Simulation summary

Cu_5 supported on Si(100)(2×1)-Cl, two Cl per dimer (one on each dimer atom), most favorable lying-down configuration / r2SCAN+rVV10 (remark: an atom lies within the surface) / shortest Cu-Cu internuclear distance in the cluster 2.36 angstrom / shortest adsorbate–Cl(surface) distance 2.30 angstrom / Bader charge transfer from the cluster to the support (positive when the cluster loses electrons) 0.54 e / net Hirshfeld spin moment of the cluster 0.2 Bohr magnetons / cluster/support interaction energy with the isolated cluster kept at its adsorbed geometry (positive for attraction) 5.75 eV